compound & case & method & remark & mean ICOHP of the intact Pd–Pd back bonds before modification, for surface Pd bonded to 1 F of the added atoms [eV] & mean ICOHP of the intact Pd–Pd back bonds after modification, for surface Pd bonded to 1 added F [eV] \\
\hline
F-adsorbed Pd(111) (θ = 15.3 F/nm², initially adsorbate-free surface) & 0.79 nm² cell & r2SCAN+rVV10 & a rebuilt layer, which a real surface needn't reach; from a provisional projection; its electronic state is in doubt; r2SCAN+rVV10's magnetism here may be an artefact & -0.89 & -0.88 \\